wurtzite GaN (P6$_3$mc, No. 186), Fe atom occupying a Ga lattice site adjacent to a vacant N site, charge +1, spin 5/2, about Cs symmetry, nucleus: Ga with 4 N at 1.94 to 1.95 Å, 3.2 Å from the atom with the most spin / HSE06 / ⁶⁹Ga nuclear quadrupole coupling eQV_zz/h: 3.86 MHz / electric field gradient asymmetry parameter: 0.81 / Voronoi atomic spin population ρ: 0.013 electrons / s-projected spin magnetization within the atom's PAW sphere: 0.003 electrons / p-projected spin magnetization within the atom's PAW sphere: 0.007 electrons / d-orbital spin population in the atom's PAW sphere: 0.004 electrons